Simulation summary

compound & space group & method & shear modulus [GPa] & Young's modulus E [GPa] \\
\hline
PdSe (palladium(II) selenide) & P4₂/mbc, No. 135 & r²SCAN & 25 & 68 \\
MnFeCo₂ & P4/mmm, No. 123 & r²SCAN & 125 & 311 \\
SrH₂Cl₄ & Fdd2, No. 43 & r2SCAN+rVV10 & 4 & 11 \\
Sr₂CuO₄ & I4/mmm, No. 139 & r²SCAN & 67 & 170 \\